| Compound | Case | Functional | Remark | Result |
|---|---|---|---|---|
| saddle point for the gas-phase AlH(CH$_{3}$)$_{2}$ + H$_{2}$O$_{2}$ → AlH(CH$_{3}$)(OOH) + CH$_{4}$ protonolysis reaction | S = 0 pathway | ωB97X-D3(BJ) | - | Al-C distance (breaking bond) 2.11 Å; Al-C Mayer bond order (breaking bond) 0.69; H-O distance (breaking bond) 1.18 Å; H-O Mayer bond order (breaking bond) 0.50; Al-O distance (forming bond) 1.95 Å; Al-O Mayer bond order (forming bond) 0.53 |
| saddle point for the gas-phase Al(CH$_{3}$)(OH)$_{2}$ + H$_{2}$O → Al(OH)$_{3}$ + CH$_{4}$ protonolysis reaction | S = 0 pathway | ωB97X-D3(BJ) | - | Al-C distance (breaking bond) 2.11 Å; Al-C Mayer bond order (breaking bond) 0.69; H-O distance (breaking bond) 1.19 Å; H-O Mayer bond order (breaking bond) 0.48; Al-O distance (forming bond) 1.86 Å; Al-O Mayer bond order (forming bond) 0.69 |
| gas-phase reaction Al(CH$_{3}$O)$_{2}$(CH$_{3}$) + CH$_{3}$OH → Al(CH$_{3}$O)$_{3}$ + CH$_{4}$ | - | ωB97X-D3(BJ) | - | Al-C distance (reacting bond in the first reactant) 1.94 Å; Al-C Mayer bond order (reacting bond in the first reactant) 1.12; Hirshfeld charge on the Al in the first reactant 0.66 e; H-O distance (reacting bond in the second reactant) 0.96 Å; H-O Mayer bond order (reacting bond in the second reactant) 0.98 |
| transition state of the gas-phase ligand exchange Hf(N(CH3)2)3Cp + AlCl3 → Hf(N(CH3)2)3Cl + AlCpCl2 | S = 0 pathway | ωB97X-D3(BJ) | - | Al-C distance (forming bond) 2.33 Å; Al-C Mayer bond order (forming bond) 0.44 |
| transition state of the gas-phase ligand exchange MoH2(EtCp)2 + AlH3 → MoH3(EtCp) + AlH2(EtCp) | step 1 of 2 on the singlet surface | ωB97X-D3(BJ) | - | Al-C distance (bond that the reaction forms) 2.30 Å; Al-C Mayer bond order (bond that the reaction forms) 0.48 |
| gas-phase GaH$_{2}$(C$_{2}$H$_{5}$) + AlH$_{3}$ ligand-exchange product complex before dissociation into GaH$_{3}$ and AlH$_{2}$(C$_{2}$H$_{5}$) | spin multiplicity 1 | ωB97X-D3(BJ) | - | Al-C distance (bond that the reaction forms) 1.95 Å; Al-C Mayer bond order (bond that the reaction forms) 1.05 |
| intermediate of the gas-phase ligand exchange NiCp(NO) + AlCl3 → NiCl(NO) + AlCpCl2 | spin multiplicity 1, containing both the breaking and the forming bonds | ωB97X-D3(BJ) | spin-contaminated | Al-C distance (bond that the reaction forms) 2.02 Å; Al-C Mayer bond order (bond that the reaction forms) 1.04 |
| transition state for protolytic elimination of CH4 from Al(CH3)2Cl + (CH3)2NNH2 to form Al(CH3N(CH3)NH)(CH3)Cl in the gas phase | singlet pathway | ωB97X-D3(BJ) | - | Al-C distance (breaking bond) 2.14 Å; Al-C Mayer bond order (breaking bond) 0.62; H-N distance (breaking bond) 1.35 Å; H-N Mayer bond order (breaking bond) 0.35; Al-N distance (forming bond) 1.90 Å; Al-N Mayer bond order (forming bond) 0.73 |
| reactant complex of the gas-phase ligand exchange TaCp(CO)4 + AlH3 → TaH(CO)4 + AlH2Cp | spin multiplicity 1 | ωB97X-D3(BJ) | - | Al-C distance (bond that the reaction forms) 4.20 Å; Al-C Mayer bond order (bond that the reaction forms) 0.00 |